DFT results

compound & space group & case & theory & ionization potential (IP) [eV] \\
\hline
FrTl2Cl3 & I4/mmm & (100) surface, 4.7 Å film & N12-SX & 6.0 \\